SiH2Cl2 adsorbed on a bare GaP(110) slab, 0.80 intact molecules per nm² | r²SCAN+rVV10 (remark: at best metastable, as a reacted form is lower in r2SCAN+rVV10) | shortest bond from adsorbate Cl to surface Ga 2.93 Å | largest change in Si-Cl bond length on adsorption 0.019 Å | largest change in Si-H bond length on adsorption -0.005 Å